Compound; Symmetry; Case; Theory; ⟨d(Be–As)⟩ (defect Be, 3 neighbors, 64-site cell, 1 k-point) [angstrom]
CuAu-I ordered InGaAs2; P-4m2, No. 115; Be_Ga-Va_As complex, In/Ga ordered on alternating (001) planes (real alloy mostly random), charge state 0, Cs symmetry; PBEsol at r2SCAN's lattice; 2.234
zinc-blende gallium arsenide; F-43m, No. 216; Be_Ga-Va_As complex, q = 0, point group Cs; PBEsol at r2SCAN's lattice; 2.213